Calculated properties

[r2SCAN] low-density a-InGaZnO₄ model with ρ = 5.53 g·cm⁻³, O atom (bonded to 1 Ga and 2 Zn; 2.98 Å from the defect) at interstitial H (charge -1; as H on metal; nearest metals Zn at 1.7 Å, Zn at 1.7 Å, Ga at 3.3 Å, Zn at 3.5 Å and In at 3.7 Å) (remark: such values missed their lab check; a learned potential made the glass; usually not the lowest form at this charge): quadrupole coupling C_Q of ¹⁷O = 4.69 MHz, field-gradient asymmetry η = 0.52